DFT-PBEsol run on MnFe2Co3 (C2/m) finished: lattice constant a = 8.865 Å, lattice constant b = 2.774 Å, lattice constant c = 5.619 Å, density = 8.672 g/cm³, mean distance to the nearest neighbour = 2.410 Å, β of the conventional cell = 107.8 °